compound & symmetry & system & functional & remark & result \\
\hline
GaAs & F$\bar{4}$3m & O interstitial at the As core of the vacancy-type Frank partial, Burgers vector b = 1/3⟨111⟩, dislocation line ∥ ⟨110⟩, stacking fault plane (111), most stable core found, defect spacing along the line 16.0 Å & r²SCAN & this method missed its lab check in Si & binding energy to the dislocation (positive = attractive) at a Fermi level 0.09 eV above the VBM 1.56 eV; binding energy to the dislocation (positive = attractive) at a Fermi level 0.85 eV above the VBM 1.33 eV \\
SiC & P6$_{3}$mc & indium on the silicon sublattice at the Si core of a vacancy-type Frank partial, 4H polytype, b = 1/4[0001], ξ along ⟨11-20⟩, faulted (0001) plane, lowest-energy core among those searched, 12.3 Å line length per defect & HSE06 on r²SCAN geometries & the same calculation in r2SCAN missed its lab check in Si; the clean core has a lower form, which was corrected for & segregation energy from the bulk (charge state -1) to the dislocation core (charge state 0), Fermi level at mid-gap, sign chosen so that positive means attraction 2.16 eV; dislocation binding energy of the defect with charge 0, positive if attractive 3.37 eV; dislocation binding energy of the defect with charge -1, positive if attractive 1.87 eV \\
ZnO & P6$_{3}$mc & Zn-site Hg at an a-type TED, Burgers vector 1/3⟨11-20⟩, line along [0001], glide plane (1-100), core structure: 8 ring, one defect per 10.4 Å of line & HSE06 on r²SCAN geometries & the same calculation in r2SCAN missed its lab check in Si & binding energy to the dislocation (positive = attractive) at a Fermi level 0.21 eV above the VBM 0.93 eV; binding energy to the dislocation (positive = attractive) at a Fermi level 2.45 eV above the VBM 0.93 eV \\
Si & Fd-3m & Se on Si's site at the perfect 60° dislocation, Burgers vector 1/2⟨110⟩, line along ⟨110⟩, glide plane (111), core structure: glide set, with a 5/7 ring and its core atoms paired along the line, one defect per 15.4 Å of line & HSE06 on r²SCAN geometries & the same calculation in r2SCAN missed its lab check & binding energy to the dislocation (positive = attractive) at a Fermi level 0.23 eV above the VBM 0.62 eV; binding energy to the dislocation (positive = attractive) at a Fermi level 0.73 eV above the VBM 1.44 eV \\